Calculated properties

Q: What does GGA-PBEsol give for Tl2Ga2SeTe3 (Fmm2) (+0.75% uniaxial strain along [100])?
A: The strain-induced change in total energy is 0.292 meV/atom and the uniaxial stress (+ tensile, − compressive) is 0.478 GPa.

Q: What does GGA-PBE give for ordered W0.5Mo0.5O3 (Amm2) (at 3 GPa)?
A: The unit cell dimension a is 7.426 Å, the b-axis length is 5.503 Å, the unit-cell parameter c is 5.535 Å, the crystal density is 5.516 g cm⁻³, the mean nearest-neighbour (NN) spacing is 1.798 Å and the shortest O–X distance (X in the first shell) is 1.740 Å.

Q: What does LDA give for vacancy-ordered double perovskite cesium hexachlorotitanate?
A: The calculated Eg (direct) is 2.153 eV.

Task: estimate the SevenNet-0 (machine-learned potential) result for MnFeNi6 (P4/mmm).
Answer: stiffness matrix element C44 76.18 GPa